Calculated properties

Pt4Ni2Ge2Si (Amm2, #38) by PET-OMat-S (machine-learned potential) (remark: without LO-TO splitting) -> top zone-centre optical mode 378 cm-1
B2 FeCo (Pm-3m) by DFT-PBEsol (remark: without LO-TO splitting) -> top zone-centre optical mode 249 cm-1
TiSi4C5 (P3m1) by PET-OMat-S (machine-learned potential) -> C44 56.31 GPa
tantalum nitride TaN (P63/mmc, #194), fixed MoN cell by DFT-PBEsol -> electronic DOS in a window of about ±0.2 eV centered on the Fermi energy 0.245 states/eV per atom, Fermi velocity averaged over the Fermi surface 5.436 10⁵ m/s
lithium beryllium arsenide LiBeAs (P4/nmm, #129), -2% uniaxial deformation along [100] by PET-OMat-S (machine-learned potential) -> energy relative to the unstrained structure 2.844 meV per atom, tension-positive uniaxial stress -3.135 GPa
TlInSeTe (Ima2), -1% biaxial strain in the (010) plane by DFT-PBE -> directional harmonic mean hole mass ⟨1/mh*⟩⁻¹ 0.329 m_0, energy relative to the unstrained structure 0.896 meV per atom, mean in-plane normal stress in the tension-positive convention -0.448 GPa
zirconium molybdenum silicide Zr3Mo2Si3 (P63/mcm, #193) by MACE-MPA-0 (machine-learned potential) -> shear modulus (VRH average) 79.65 GPa, Young's modulus (Voigt–Reuss–Hill average) 207.2 GPa, C11 300.1 GPa, C12 135.1 GPa, C13 76.44 GPa, C33 385.6 GPa
platinum palladium nickel silicide PtPdNi2Si4 (Pm, #6) by DFT (r2SCAN) -> atomic volume 13 Å3/atom
copper magnesium selenide CuMgSe2 (R3m, #160) by DFT-PBEsol -> electronic DOS in a window of about ±0.2 eV centered on the Fermi energy 0.590 states/eV per atom, Fermi velocity averaged over the Fermi surface 3.589 10⁵ m/s
AlGaHfMoO8 (Cm, #8), +1.2% (010) biaxial strain by DFT (r2SCAN) -> energy relative to the unstrained structure 3.510 meV per atom, mean in-plane normal stress in the tension-positive convention 3.910 GPa
cadmium indium tin oxide CdIn2SnO6 (P-6m2, #187) by MACE-MPA-0 (machine-learned potential) -> shear modulus (VRH average) 16.80 GPa, Young's modulus (Voigt–Reuss–Hill average) 47.51 GPa, C11 184.2 GPa, C12 175.0 GPa, C13 60.34 GPa, C33 70.71 GPa
Ge5C (P3m1) by SCAN -> atomic volume 19 Å3/atom
Sr2OS (R-3m) by DFT (r2SCAN) -> directional harmonic mean hole mass ⟨1/mh*⟩⁻¹ 0.671 m_0
cesium platinum carbide Cs2PtC2 (P-3m1, #164), -0.75% (10-10) biaxial strain by GLLB-SC -> electron band mass 0.38 m_0
ruthenium cobalt silicide RuCoSi4 (R-3m, #166), pressurized to 8 GPa by vdW-DF-cx -> computed Eg 0.0 eV
indium gallium aluminum phosphide In2Ga3AlP6 (Cm, #8), pressurized to 6 GPa by DFT-PBEsol (remark: doubtful: the average over energy may be far from the value at the Fermi level itself, and can even change the other way) -> electronic DOS in a window of about ±0.4 eV centered on the Fermi energy 0.283 states/eV per atom
beta-NiAl, uniaxial ε_[001] = -2.4%, ε⊥ = 0 by PET-OMat-S (machine-learned potential) -> energy relative to the unstrained structure 4.602 meV per atom, tension-positive uniaxial stress -5.342 GPa
CrTiCN (R3m), -1% biaxial strain in the (0001) plane by WC (remark: not the ground state) -> magnetic moment per atom 0.3 μB per atom
spinel FeCr2S4 (Fd-3m, #227), -1.5% (001) biaxial strain by DFT-PBE (remark: not the ground state) -> mass density 3.902 g cm⁻³, mean nearest-neighbor separation 2.324 Å, smallest first-neighbour distance of sulfur 2.293 Å, longest S bond length in the first coordination shell 2.417 Å, εzz (z normal to the (001) plane) 1.341 %; vs experimental value: unstrained FeCr2S4 (daubréelite, Fd-3m): density = 3.866 g/cm³ (X-ray density)
FeB4 (Pnnm) by DFT-PBEsol -> longest Fe bond length in the first coordination shell 2.233 Å
Al3P2Sb (P3m1) by DFT (LDA) -> formation enthalpy -0.4 eV atom⁻¹
Ga2SbCl (P-6m2, #187) by PET-OMAD-S (machine-learned potential) (remark: doubtful: it includes the strain energy of another functional's geometry) -> formation enthalpy -0.2 eV atom⁻¹
ordered Ge0.875Si0.125 (Pmm2, #25), -1.5% (100) biaxial strain by PET-MAD-S 1.6 (machine-learned potential) -> energy relative to the unstrained structure 4.464 meV per atom, mean in-plane normal stress in the tension-positive convention -2.127 GPa
magnesium cadmium tin oxide MgCdSn2O6 (R3, #146), +2% uniaxial deformation along [1-100] by MACE-MPA-0 (machine-learned potential) -> energy relative to the unstrained structure 2.836 meV per atom, tension-positive uniaxial stress 3.622 GPa